Calculated properties

compound  symmetry  experiment  theory  calculated bandgap [eV]
La2VO5  P21/m, no. 11  -  r2SCAN+U  1.67
TaVSbTe6  P21/m, no. 11  -  r2SCAN+rVV10  0.00
AgSnF6  P-1, no. 2  -  DFT-HSE06  2.88
W2PoO8  Fd-3m, no. 227  -  DFT-HSE06  5.07
AgTiO2  C2/m, no. 12  -  r2SCAN+U  0.00
Ba2Mn2Zn2As2Te3  I-4m2  -  DFT-HSE06  1.30
indium(II) selenide  I4/m, no. 87  InSe (phase not stated): band gap 1.26 eV  G0W0 with spin-orbit coupling  2.29
NiCu2GeP4  P1, no. 1  -  r2SCAN+rVV10  0.00
Sr3ZnTcO6  R-3c, no. 167  -  DFT-HSE06  3.34
Cs8AuTl3In5Ga3  R3c, no. 161  -  DD-r2SCANH with spin-orbit coupling  0.97
magnesium metasilicate  C2/m, no. 12  MgSiO3 (enstatite, Pbca): band gap 8.8 eV (300 K, normal-incidence specular reflectance)  DD-r2SCANH  8.72
bismuth sesquioxide  P3121, no. 152  Bi2O3 (phase not stated): band gap 2.8 eV (n-type)  DD-RSH-CAM with spin-orbit coupling  4.24
TiMoO4F2  P21/m, no. 11  -  DFT-HSE06  3.88
Fe6GaH  R-3  -  DFT-PBEsol  0.00
Mg9Sb4As2  C2/m  -  HSE06+D3  1.11
Be7SiB2C2  Fd-3m  -  DFT-HSE06  0.94
La20Mn8AgC12Sb7  Fm-3m, no. 225  -  DFT-PBEsol  0.00
CrTeI  P21/m  -  DFT-HSE06  1.51
ScCr3As3  C2/m  -  r2SCAN+rVV10  0.00
CsVF3  P63/mmc, no. 194  -  DFT-HSE06  3.64
Ag3F8  P21/c  -  DFT-HSE06  1.51
Ba2V3(PF6)F18  R-3, no. 148  -  DFT-HSE06  5.07
RbLi(NO3)2  R-3, no. 148  -  GW (G0W0 from r2SCAN)  7.05
FeSiN2  Pna21  -  DFT-HSE06  3.44